Simulation summary

[EAM (force field)] Ta₃Mo₄ in I4/mmm: compression modulus = 225 GPa
[SevenNet-0 (machine-learned potential)] Sc₆ZnSb₂ in P-62m: compression modulus = 64 GPa
[DFT-HSE06] Cu₂C₃S₃ in P-1: compression modulus = 52 GPa
[MACE-MPA-0 (machine-learned potential)] Ta₅V₄Mo in Cm: compression modulus = 198 GPa
[MACE-MPA-0 (machine-learned potential)] Co₄Pt₅Ni in P4/mmm: compression modulus = 231 GPa
[DFT-PBEsol] AgNb3O8 in Cm: compression modulus = 118 GPa
[DFT-PBEsol] Ba₂NiPd₃P₈ in P-4m2: compression modulus = 105 GPa
[DFT-r2SCAN] chalcopyrite ZnGeSb₂: compression modulus = 54 GPa
[DFT-PBEsol] TaCo4Ga3 in I4/mmm: compression modulus = 210 GPa
[DFT-PBEsol] V₂Zn₃HgGa₂ in Fmmm: compression modulus = 132 GPa
[DFT-r2SCAN] RuRh₂Co in R-3m: compression modulus = 261 GPa
[DFT-r2SCAN] NaLi3Mn2Br4Cl4 in Pm: compression modulus = 23 GPa
[DFT-PBEsol] Hf₂Bi₃Sb₃ in Cm: compression modulus = 75 GPa
[DFT-r2SCAN] K₂Pb₂Ge₂O₇ in P-3: compression modulus = 45 GPa
[SevenNet-l3i5 (machine-learned potential)] Cr₃Au₅ in Cmmm (remark: not the ground state; doubtful: it relaxed to a cell whose proportions differ from the given one's by over 8%): compression modulus = 128 GPa
[rVV10] Mo₃S₂SeTe₃ in Cm: compression modulus = 47 GPa
[DFT-PBEsol] BaCaPb in P4/nmm: compression modulus = 27 GPa
[MACE-MPA-0 (machine-learned potential)] Ti3Fe4Ga in P4/mmm: compression modulus = 169 GPa
[PET-OMat-S (machine-learned potential)] Sr3Ca5Ni2S12 in R32: compression modulus = 47 GPa
[DFT-PBEsol] Pd₈AuIn₂ in C2/m: compression modulus = 175 GPa
[PET-MAD-S 1.6 (machine-learned potential)] Sc₃Pd₂Zn in P4/mmm: compression modulus = 89 GPa
[DFT-PBEsol] MgCdZn₃Te₅ in R3m: compression modulus = 45 GPa
[PET-OMat-S (machine-learned potential)] WRu₃Si₂ in P4/mmm: compression modulus = 265 GPa
[DFT-PBEsol] YIn₆ in P4/nbm: compression modulus = 54 GPa
[DFT-r2SCAN] YbNi2AsP in Fmm2: compression modulus = 122 GPa
[DFT-PBEsol] MgAg₂SiTe₃S in Cm: compression modulus = 49 GPa
[EAM (force field)] Pd₅PtCu₄ in P2/m: compression modulus = 170 GPa
[r2SCAN+D3(BJ)] Pt₃S₃TeSe₂ in Cm: compression modulus = 47 GPa
[PET-MAD-S 1.6 (machine-learned potential)] Nb₃V₃Mo₆Si₄ in P1: compression modulus = 192 GPa
[rigid-ion Morse (force field)] SrAl₂Ge₂O₈ in P-3: compression modulus = 80 GPa
[HSE03] ZrTiWSi2 in Cmmm: compression modulus = 189 GPa
[DFT-HSE06] TiSb₃P in Pm: compression modulus = 68 GPa